NbWTe₄, 2D sheet, uniaxially strained in-plane by +1%, normal to a shortest lattice vector; r2SCAN; density of electronic states g(E) within roughly 0.2 eV on either side of the Fermi level 0.592 states/eV per atom; E_strain 0.751 meV per atom; uniaxial stress (tension positive) 0.790 N/m
Ca5PdAg4 (P4/mmm), +1% uniaxial strain along [100]; PBEsol; density of electronic states g(E) within roughly 0.2 eV on either side of the Fermi level 0.592 states/eV per atom; E_strain 0.334 meV per atom; uniaxial normal stress (compression negative) 0.376 GPa
AgAuNiSn (#156), at 10 GPa; rSCAN; density of electronic states g(E) within roughly 0.2 eV on either side of the Fermi level 0.354 states/eV per atom
TaCoNiAl₅ (#25); SOGGA11; density of electronic states g(E) within roughly 0.2 eV on either side of the Fermi level 0.511 states/eV per atom
Mg₂Zr₂Pt₃ (#166); OFR2; density of electronic states g(E) within roughly 0.2 eV on either side of the Fermi level 0.501 states/eV per atom
SrMg₆Al₂ (#123); PBEsol (remark: doubtful); density of electronic states g(E) within roughly 0.2 eV on either side of the Fermi level 0.391 states/eV per atom
HfZrSTeSe₂ (#6), under biaxial strain of -0.75% in the (100) plane; LDA; density of electronic states g(E) within roughly 0.2 eV on either side of the Fermi level 0.132 states/eV per atom
Bi₂VAlO₆ (#123); vdW-DF2; density of electronic states g(E) within roughly 0.2 eV on either side of the Fermi level 0.300 states/eV per atom; spin polarization near the Fermi level 72.67 %; maximum spin magnetic moment on a single atom 1.508 Bohr magnetons
MgHfNi₄ (#216); OFR2; density of electronic states g(E) within roughly 0.2 eV on either side of the Fermi level 0.690 states/eV per atom
MgAu2Ga (Fm-3m), +2.4% biaxial strain in the (001) plane, other dimensions held; r2SCAN; density of electronic states g(E) within roughly 0.2 eV on either side of the Fermi level 0.284 states/eV per atom; Fermi velocity averaged over the Fermi surface 11.20 10⁵ m/s; average in-plane stress (tensile positive) 3.987 GPa
Hf₄C₂AsS (#187), ε_[0001] = -1%, uniaxial; r2SCAN; density of electronic states g(E) within roughly 0.2 eV on either side of the Fermi level 0.333 states/eV per atom; E_strain 1.294 meV per atom; uniaxial normal stress (compression negative) -2.879 GPa
Hf₂TaW₆ (#12), lattice fixed to that of Ti₂TaW₆; r²SCAN-L; density of electronic states g(E) within roughly 0.2 eV on either side of the Fermi level 0.712 states/eV per atom
SbAl₄N₂As₃ (#119); WC (remark: doubtful); density of electronic states g(E) within roughly 0.2 eV on either side of the Fermi level 0.320 states/eV per atom
Ga₄AsTe₃ (#65); HSE06; density of electronic states g(E) within roughly 0.2 eV on either side of the Fermi level 0.245 states/eV per atom
MnFe₃Co₃Pt (#99); PBEsol (remark: not the ground state); density of electronic states g(E) within roughly 0.2 eV on either side of the Fermi level 1.139 states/eV per atom; spin polarization near the Fermi level -3.29 %; maximum spin magnetic moment on a single atom 2.950 Bohr magnetons
WCo₇ (#225), (001) biaxial strain, ε_∥ = +2%, ε_⊥ = 0; r2SCAN; density of electronic states g(E) within roughly 0.2 eV on either side of the Fermi level 1.075 states/eV per atom; spin polarization near the Fermi level -13.22 %; maximum spin magnetic moment on a single atom 2.086 Bohr magnetons